DFT results

According to r2SCAN, AuCd-type MoPt (-1.6% biaxial strain parallel to (010)) has a longest Pt–neighbour distance in the first coordination sphere of 2.808 angstrom and a relative change in the (010) interplanar spacing of 1.127 %. According to r2SCAN, orthorhombic Mg-Mn-Pt compound MgMnPt2 (Pmmm, orthorhombic) has a longest Pt–neighbour distance in the first coordination sphere of 2.937 angstrom. At the r2SCAN+D3(BJ) level, monoclinic hafnium tantalum platinum sulfide HfTa2Pt2S10 (C2/m, monoclinic) (+0.75% biaxial strain parallel to (100)) shows a longest Pt–neighbour distance in the first coordination sphere of 2.413 angstrom and a relative change in the (100) interplanar spacing of -0.573 %. At the r2SCAN level, PtPd2 (Cmcm) (-1.5% uniaxial strain along [001]) shows a longest Pt–neighbour distance in the first coordination sphere of 2.824 angstrom and a mean ε_trans of 0.691 %. At the r2SCAN level, orthorhombic Ta-Pt-Pd compound Ta2PtPd (Cmmm, orthorhombic) (+0.5% biaxial strain parallel to (001)) shows a longest Pt–neighbour distance in the first coordination sphere of 2.859 angstrom and a relative change in the (001) interplanar spacing of -0.301 %. At the r2SCAN+D3(BJ) level, triclinic PtS2Cl6 (P-1, triclinic) (P = 4 GPa) shows a longest Pt–neighbour distance in the first coordination sphere of 2.296 angstrom and a volume strain εV of -14.64 %. According to r2SCAN, orthorhombic Pt-Ag-Ti-Cu compound Pt4AgTiCu4 (Pmmm, orthorhombic) (P = 10 GPa) has a longest Pt–neighbour distance in the first coordination sphere of 2.827 angstrom and a volume strain εV of -4.550 %. At the r2SCAN level, Rh2PtCu3 (Amm2) shows a longest Pt–neighbour distance in the first coordination sphere of 2.680 angstrom. At the r2SCAN level, orthorhombic Mg-Pt compound MgPt5 (Cmmm, orthorhombic) shows a longest Pt–neighbour distance in the first coordination sphere of 2.888 angstrom. At the r2SCAN level, Sr2HfPtO6 (C2/m) (+1.5% biaxial strain in the (001) plane) shows a longest Pt–neighbour distance in the first coordination sphere of 2.016 angstrom and a relative change in the (001) interplanar spacing of -1.428 %. At the r2SCAN level, orthorhombic platinum bismuth telluride PtBiTe (Pmn2_1, orthorhombic) shows a longest Pt–neighbour distance in the first coordination sphere of 2.794 angstrom.